[r2SCAN+D4] Ca1 Cl2 Cs2 I2 [I4/mmm, no. 139], (100) face, film thickness 13.5 Å: γ_surf = 0.24 J/m²
[PBEsol+DMFT] Fe6 Ge4 Mg1 [R-3m, no. 166], (10-11) face, film thickness 4.2 Å: largest screened d-shell local moment in the paramagnetic phase = 1.662 Bohr magnetons, max. instantaneous d moment = 2.291 Bohr magnetons, quasiparticle mass renormalisation = 3.573
[mBEEF] Ag1 Ca1 La1 Mg1 [P4mm, no. 99] (remark: doubtful: it includes the strain energy of another functional's geometry): E_form = -0.22 eV atom⁻¹
[SevenNet-l3i5 (machine-learned potential)] beta-TaNO [P21/c, no. 14], (100) face, film thickness 14.7 Å: γ_surf = 1.24 J/m²
[HSE06] MnFe2Ni3 [Amm2], (010) surface, 6.9 Å film: magnetization M = 2.11 μB/atom
[HSE06] Co4 Ir1 Pt1 [P-3m1, no. 164], (10-10) face, film thickness 4.5 Å: density of states N(E) averaged over approximately EF ± 0.2 eV = 0.264 states/eV per atom, spin polarisation in the vicinity of the Fermi level = -0.35 %, maximum site-projected spin moment = 2.322 Bohr magnetons
[PET-OMAD-S (machine-learned potential)] Hf1 Ir2 Y1 [P4/mmm, no. 123]: cell volume per atom = 18.2 A^3/atom
[SG4] Bi1 Rh1 Sr1 [P21/m, no. 11], (010) face, film thickness 9.0 Å: computed VBM–CBM gap = 0.00 eV
[LDA] CsKZn2As2 [P-3m1], (11-20) surface, 10.5 Å film: computed VBM–CBM gap = 0.74 eV
[rev-vdW-DF2] TaWS3Se [Pm], sheet, 1 layer (remark: doubtful): workfunction = 5.69 eV
[HISS] La4 O10 Pb1 Sn1 [P2/m, no. 10]: cell volume per atom = 13.6 A^3/atom
[LDA] Cu2 P3 Zr2 [P-1, no. 2], neutral Cu vacancy (V_Cu) (6-fold site), 28-atom supercell, referenced to the pure elements (remark: doubtful: it includes the strain energy of another functional's geometry): ΔEf = 0.63 eV
[PBEsol] Cu2 Mn1 Rb2 Te4 [C2/m, no. 12], (110) face, film thickness 7.6 Å: γ_surf = 0.32 J/m²
[PBEsol] Ga2 Pt1 Rh3 [P2/m, no. 10], neutral interstitial O atom (O_i), 24-atom supercell, referenced to the pure elements: ΔEf = 0.88 eV
[PBEsol] C1 La1 O1 [C2/m, no. 12], (010) face, film thickness 7.9 Å: γ_surf = 0.86 J/m²
[HSE06] Pt1 Rh1 [P4/nmm, no. 129], (100) face, film thickness 10.9 Å (remark: doubtful: it includes the strain energy of another functional's geometry): γ_surf = 2.35 J/m²
[HSE06] As2 S6 Sn3 [P-3, no. 147], (10-11) face, film thickness 4.4 Å: EA = 3.77 eV
[HSE06] C1 N1 Ta2 [Cmc21, no. 36], (110) face, film thickness 4.1 Å: density of states N(E) averaged over approximately EF ± 0.2 eV = 0.478 states/eV per atom
[HSE06] Cu1 O4 Y2 [Cmce, no. 64], substitutional Zr on the Y site (Zr_Y), 1 of 8 replaced: density of states N(E) averaged over approximately EF ± 0.4 eV = 0.092 states/eV per atom
[PBEsol] Ni1 Pd5 [P4/mmm, no. 123], (101) face, film thickness 7.9 Å: density of states N(E) averaged over approximately EF ± 0.2 eV = 1.893 states/eV per atom, spin polarisation in the vicinity of the Fermi level = -41.20 %, maximum site-projected spin moment = 0.976 Bohr magnetons
[rev-vdW-DF2] In1 Li1 Se2 [R-3m, no. 166], (11-20) face, film thickness 11.7 Å: ionization potential = 5.55 eV
[PBEsol] Ag12 Mg1 Sn3 [P4/mmm, no. 123], neutral Ag vacancy (V_Ag) (site 1 of 5), 32-atom supercell, referenced to the pure elements: ΔEf = 1.20 eV
[BEEF-vdW] Mn2Rh3Ge [P-3m1], (11-20) surface, 8.5 Å film: magnetization M = 1.44 μB/atom
[BEEF-vdW] ThCr2Si2-type TbFe2Ge2, (100) face, film thickness 7.9 Å: workfunction = 4.28 eV